Computed values

NiSi (No. 62), Ti_Ni
functional: DFT (PBEsol)
remark: not checked against measurements
formation energy above that of the most favorable Ti site, at the Ni-rich extreme where the formation energy of a native defect falls to zero: 2.00 eV
formation energy above that of the most favorable Ti site, at the Si-rich extreme where the formation energy of a native defect falls to zero: 0.00 eV
formation energy relative to the most stable Ti site, at the midpoint of the chemical potential range: 0.00 eV

RhAl (Pm-3m), Ti on Al's site
functional: DFT (PBEsol)
remark: not checked against measurements
formation energy above that of the most favorable Ti site, at the Rh-rich extreme where the formation energy of a native defect falls to zero: 0.00 eV
formation energy above that of the most favorable Ti site, at the Al-rich extreme where the formation energy of a native defect falls to zero: 0.00 eV
formation energy relative to the most stable Ti site, at the midpoint of the chemical potential range: 0.00 eV

VSi2 (P6222), Ti on V's site
functional: DFT (PBEsol)
remark: not checked against measurements
formation energy above that of the most favorable Ti site, at the V-rich extreme where the formation energy of a native defect falls to zero: 0.14 eV
formation energy above that of the most favorable Ti site, at the Si-rich extreme where the formation energy of a native defect falls to zero: 0.00 eV
formation energy relative to the most stable Ti site, at the midpoint of the chemical potential range: 0.00 eV

CoSi2 (No. 225), Ti_i
functional: RPBE
remark: not checked against measurements
formation energy above that of the most favorable Ti site, at the Co-rich extreme where the formation energy of a native defect falls to zero: 0.00 eV
formation energy above that of the most favorable Ti site, at the Si-rich extreme where the formation energy of a native defect falls to zero: 0.00 eV
formation energy relative to the most stable Ti site, at the midpoint of the chemical potential range: 0.00 eV

TaSi2 (No. 180), Ti_Si
functional: DFT (r2SCAN)
remark: not checked against measurements
formation energy above that of the most favorable Ti site, at the Ta-rich extreme where the formation energy of a native defect falls to zero: 0.00 eV
formation energy above that of the most favorable Ti site, at the Si-rich extreme where the formation energy of a native defect falls to zero: 5.48 eV
formation energy relative to the most stable Ti site, at the midpoint of the chemical potential range: 2.36 eV

Ni2Si (Pnma), Ti on Ni's site, the 4c Ni site whose nearest neighbor is Si at 2.32 Å
functional: DFT (r2SCAN)
remark: not checked against measurements
formation energy above that of the most favorable Ti site, at the Ni-rich extreme where the formation energy of a native defect falls to zero: 1.41 eV
formation energy above that of the most favorable Ti site, at the Si-rich extreme where the formation energy of a native defect falls to zero: 0.00 eV
formation energy relative to the most stable Ti site, at the midpoint of the chemical potential range: 0.00 eV

NiSi2 (Fm-3m), Ti on Si's site
functional: RPBE
remark: not checked against measurements; the real crystal may never be dilute in its defects
formation energy above that of the most favorable Ti site, at the Ni-rich extreme where the formation energy of a native defect falls to zero: 0.00 eV
formation energy above that of the most favorable Ti site, at the Si-rich extreme where the formation energy of a native defect falls to zero: 0.56 eV
formation energy relative to the most stable Ti site, at the midpoint of the chemical potential range: 0.24 eV

CoSi (No. 198), Ti_Co
functional: DFT (r2SCAN)
remark: not checked against measurements; it's magnetic in only some functionals
formation energy above that of the most favorable Ti site, at the Co-rich extreme where the formation energy of a native defect falls to zero: 3.23 eV
formation energy above that of the most favorable Ti site, at the Si-rich extreme where the formation energy of a native defect falls to zero: 0.00 eV
formation energy relative to the most stable Ti site, at the midpoint of the chemical potential range: 1.55 eV

Al3Nb (No. 139), Ti_Nb, D0₂₂ phase
functional: RPBE
remark: not checked against measurements
formation energy above that of the most favorable Ti site, at the Al-rich extreme where the formation energy of a native defect falls to zero: 0.00 eV
formation energy above that of the most favorable Ti site, at the Nb-rich extreme where the formation energy of a native defect falls to zero: 0.89 eV
formation energy relative to the most stable Ti site, at the midpoint of the chemical potential range: 0.00 eV

Al3Sc (No. 221), Ti_Al
functional: DFT (PBEsol)
remark: not checked against measurements; it's magnetic in only some functionals
formation energy above that of the most favorable Ti site, at the Al-rich extreme where the formation energy of a native defect falls to zero: 2.93 eV
formation energy above that of the most favorable Ti site, at the Sc-rich extreme where the formation energy of a native defect falls to zero: 0.00 eV
formation energy relative to the most stable Ti site, at the midpoint of the chemical potential range: 1.24 eV

NbSi2 (No. 180), Ti_Si
functional: DFT (PBEsol)
remark: not checked against measurements
formation energy above that of the most favorable Ti site, at the Nb-rich extreme where the formation energy of a native defect falls to zero: 0.00 eV
formation energy above that of the most favorable Ti site, at the Si-rich extreme where the formation energy of a native defect falls to zero: 5.59 eV
formation energy relative to the most stable Ti site, at the midpoint of the chemical potential range: 2.32 eV

Ru2Al3 (No. 139), Ti_Al, 4e sublattice of Al
functional: RPBE
remark: not checked against measurements
formation energy above that of the most favorable Ti site, at the Ru-rich extreme where the formation energy of a native defect falls to zero: 0.18 eV
formation energy above that of the most favorable Ti site, at the Al-rich extreme where the formation energy of a native defect falls to zero: 0.18 eV
formation energy relative to the most stable Ti site, at the midpoint of the chemical potential range: 0.18 eV